We ran PBEsol on ordered Nb0.5Ta0.5Mo2 in Cmmm, No. 65 (remark: without LO-TO splitting) and found that its highest zone-center phonon is 271 cm⁻¹.
When Ta2Ru2RhCo3 in C2/m is calculated with PBEsol (remark: without LO-TO splitting), the highest zone-center phonon is 289 cm⁻¹.
We ran PET-OMAD-S (machine-learned potential) on Zn3SbI3 in Pm, No. 6 (remark: without LO-TO splitting) and found that its highest zone-center phonon is 246 cm⁻¹.
We ran r2SCAN on CoAu2In2 in P3m1, No. 156 (remark: without LO-TO splitting) and found that its highest zone-center phonon is 198 cm⁻¹.
We ran PET-OMat-S (machine-learned potential) on Th3P4-type Ti3N4 in I-43d, No. 220 (remark: without LO-TO splitting) and found that its highest zone-center phonon is 684 cm⁻¹.
We ran PBEsol on PbSi4GeC4 in Cm, No. 8 (remark: without LO-TO splitting) and found that its highest zone-center phonon is 857 cm⁻¹.
When CaRu2P2 in I4/mmm, No. 139 (on the lattice of CaCo2P2) is calculated with PBEsol (remark: without LO-TO splitting), the highest zone-center phonon is 476 cm⁻¹.
When Rb2BeO2 in I4/mmm, No. 139 is calculated with PBEsol (remark: without LO-TO splitting), the highest zone-center phonon is 1431 cm⁻¹.
When Ba2Ag6AlGa3 in P-6m2, No. 187 is calculated with PET-OMat-S (machine-learned potential) (remark: without LO-TO splitting), the highest zone-center phonon is 240 cm⁻¹.
When KCuCl2 in I-42d (+0.75% biaxial strain in the (001) plane) is calculated with PBEsol (remark: without LO-TO splitting), the highest zone-center phonon is 270 cm⁻¹.
When C5Si3 in Amm2, No. 38 is calculated with HSE06 (remark: without LO-TO splitting), the highest zone-center phonon is 1018 cm⁻¹.
We ran PET-MAD-S 1.6 (machine-learned potential) on Cu3Sn in Pm-3m, No. 221 (remark: without LO-TO splitting) and found that its highest zone-center phonon is 198 cm⁻¹.
When AlB3P2As2 in P3m1, No. 156 (+2% biaxial strain in the (0001) plane) is calculated with PBEsol (remark: without LO-TO splitting), the highest zone-center phonon is 729 cm⁻¹.
When CuIn2PSe2 in I-4m2, No. 119 (at 8 GPa) is calculated with PBEsol (remark: without LO-TO splitting), the highest zone-center phonon is 353 cm⁻¹.
We ran PET-OMat-S (machine-learned potential) on NbAu in Pmma, No. 51 (remark: without LO-TO splitting) and found that its highest zone-center phonon is 209 cm⁻¹.
We ran r2SCAN on Ga4PN2Sb in P-4m2, No. 115 (remark: without LO-TO splitting) and found that its highest zone-center phonon is 516 cm⁻¹.
When Ca2AuAg in P4/mmm, No. 123 is calculated with PET-OMAD-S (machine-learned potential) (remark: without LO-TO splitting), the highest zone-center phonon is 199 cm⁻¹.
When Pt2B in P63/mmc, No. 194 is calculated with PET-OMat-S (machine-learned potential) (remark: without LO-TO splitting), the highest zone-center phonon is 475 cm⁻¹.
We ran r2SCAN on AgCu5 in Pmmm, No. 47 (remark: without LO-TO splitting) and found that its highest zone-center phonon is 243 cm⁻¹.
We ran PBEsol on NbWPd2 in Pmmm, No. 47 (remark: without LO-TO splitting) and found that its highest zone-center phonon is 222 cm⁻¹.
We ran r2SCAN on CoCu3 in R-3m (on the lattice of CoPt3) (remark: without LO-TO splitting) and found that its highest zone-center phonon is 150 cm⁻¹.
When Si3C in C2/m is calculated with PET-OMat-S (machine-learned potential) (remark: without LO-TO splitting), the highest zone-center phonon is 681 cm⁻¹.
We ran r2SCAN on CdAg2SnTe4 in I-42m, No. 121 (remark: without LO-TO splitting) and found that its highest zone-center phonon is 182 cm⁻¹.
We ran HSE06 on Ti2Rh in I4/mmm, No. 139 (-2% uniaxial strain along [001]) (remark: without LO-TO splitting) and found that its highest zone-center phonon is 383 cm⁻¹.
We ran r2SCAN on In4NP2Bi in P3m1, No. 156 (remark: without LO-TO splitting) and found that its highest zone-center phonon is 518 cm⁻¹.
We ran r2SCAN on K2MgSiTe4 in I-4, No. 82 (remark: without LO-TO splitting) and found that its highest zone-center phonon is 355 cm⁻¹.
We ran PBEsol on FeAl in Cmcm, No. 63 (remark: without LO-TO splitting) and found that its highest zone-center phonon is 427 cm⁻¹.
We ran LDA on NaAg3HfSe4 in P-43m, No. 215 (remark: without LO-TO splitting) and found that its highest zone-center phonon is 251 cm⁻¹.
We ran PBEsol on Ni2HfAs2 in P-3m1 (remark: without LO-TO splitting) and found that its highest zone-center phonon is 293 cm⁻¹.
We ran MACE-MPA-0 (machine-learned potential) on Cu2CdGeSe2S2 in P1 (remark: without LO-TO splitting) and found that its highest zone-center phonon is 302 cm⁻¹.
When LiGaS2 in I-42d is calculated with PBEsol (remark: without LO-TO splitting), the highest zone-center phonon is 383 cm⁻¹.
We ran PBEsol on TiGaN2 in R3m (remark: without LO-TO splitting) and found that its highest zone-center phonon is 668 cm⁻¹.